{"compound": "Ti2As", "system": "(001) slab, about 14 Å thick, with Zr for the outermost Ti", "method": "DFT (LDA)", "density of states within about 0.2 eV of the Fermi level [states/eV per atom]": 1.009}
{"compound": "Zn2Ni3Mn", "space_group": "P4/mmm, tetragonal", "system": "In replacing Zn, 1 in 8", "method": "PBEsol+DMFT", "largest lasting moment of a d shell in the paramagnet [μB]": 3.630, "largest instantaneous moment of a d shell [μB]": 3.767}
{"compound": "Y8Si5As", "space_group": "I-4, tetragonal", "system": "neutral Si monovacancy (site 1 of 2), 28-atom cell", "method": "DFT-PBEsol", "density of states within about 0.4 eV of the Fermi level [states/eV per atom]": 0.722}
{"compound": "Al5InN5As", "space_group": "P3m1, trigonal", "system": "C replacing N (site 1 of 5), 1 in 15", "method": "DFT-PBEsol", "density of states within about 0.4 eV of the Fermi level [states/eV per atom]": 0.074}